Simulation summary

Within PBEsol, cubic perovskite CaMoO3 (Pm-3m) (under 3 GPa pressure) is found to have a computed VBM–CBM gap of 0.00 eV.

Within HSE06@PBE, rocksalt CsCl (Fm-3m) is found to have a computed VBM–CBM gap of 6.29 eV. As measured, CsCl (CsCl type, Pm-3m) has a band gap of 8.3 eV (mostly low-temperature values).

WNbS3Se (P3m1) was studied in optB88-vdW, where its computed VBM–CBM gap equals 0.00 eV.

Within PBE, Co3Ni2Si10 (C2/m) (+3% uniaxial strain along [010], other dimensions held) is found to have a computed VBM–CBM gap of 0.00 eV.

AlB3N4 (Imm2) was studied in HSE06@PBE, where its computed VBM–CBM gap equals 4.59 eV.

Within PBE, CdSiSb2 (P4/mmm) is found to have a computed VBM–CBM gap of 0.00 eV.

Within HSE06@PBE, AlBN2 (Cm) is found to have a computed VBM–CBM gap of 4.28 eV.

ZnI2 (R-3m) was studied in LDA, where its computed VBM–CBM gap equals 1.42 eV. Experiment gives ZnI2 (I41/acd) a band gap of 4.75 eV.

Within PBE+D3(BJ), Zr5AsPTe4 (R3m) (+2% equibiaxial strain in (0001)) is found to have a computed VBM–CBM gap of 0.00 eV.

NaMgAs (P4/nmm) (-0.5% uniaxial strain parallel to [100]) was studied in GW (G₀W₀@PBE), where its computed VBM–CBM gap equals 1.86 eV.

B3 MgS was studied in PBE0, where its computed VBM–CBM gap equals 5.24 eV.

Zr3MoN4 (P-6m2) was studied in PBE, where its computed VBM–CBM gap equals 0.00 eV.